{"compound": "β-Si3N4(0001) functionalized with NH2 at 6.0/nm² and NH at 6.0/nm²", "system": "band of the scissor of NH2 bonded to Hf (mixed with the scissor of NH2 bonded to Hf and Si; scissor of NH2 bonded to Si; 2 modes per cell) at the reacting site before the step N-HfCl(NH2)2* + NH3 → N-Hf(NH2)3* + HCl (earlier: HfCl4 binds at N-H and loses Cl as HCl, then NH3 replaces the grafted group's Cl with NH2, releasing HCl (twice)), in-plane cell area of 1.5 nm²", "method": "r2SCAN+rVV10", "remark": "such values missed their lab check in r2SCAN+rVV10", "intensity-weighted average harmonic wavenumber [cm^-1]": 1546, "harmonic wavenumber ν̃ of the deuterated analogue (D instead of H) [cm^-1]": 1147}
{"compound": "amorphous SiO2 with 4.1 OH/nm²", "system": "gain peak (mostly the N-C stretch of CH3 bonded to N; the lower in wavenumber of 2 such) in the infrared difference spectrum (after less before, reacting groups only, field normal to the surface, 20 cm-1 line width) of the step O-H* + Hf(NEtMe)4 → O-Hf(NEtMe)3* + HNEtMe, in-plane cell area of 1.5 nm²", "method": "r2SCAN+rVV10", "remark": "such values missed their lab check in r2SCAN+rVV10; one small patch, and a learned potential made the glass; the product may have lower forms", "wave number (harmonic) [cm^-1]": 1123}
{"compound": "AlN(10-10), with one NH2 on each top Al and one H on each top N", "system": "band of the antisymmetric N-H stretch of hydrogen-bonded NH2 bonded to Al and Hf (one mode per cell) at the reacting site after the step N-H* + N-Hf(NH2)3* → (N)2Hf(NH2)2* + NH3 (earlier: HfCl4 binds at N-H and loses Cl as HCl, then NH3 replaces the grafted group's Cl with NH2, releasing HCl (three times)), 0.9 nm² cell", "method": "rev-vdW-DF2", "remark": "the product may have lower forms", "wave number (harmonic) [cm^-1]": 3271}
{"compound": "Si0.5Ge0.5(100)-(2×1), with one H on each dimer atom", "system": "band of the bend of GeH bonded to three Si (2 modes per cell) at the reacting site before the step Si-H* + Hf(NEtMe)4 → Si-Hf(NEtMe)3* + HNEtMe, 1.2 nm² cell", "method": "PBEsol", "remark": "one random arrangement of the alloy", "intensity-weighted average harmonic wavenumber [cm^-1]": 541}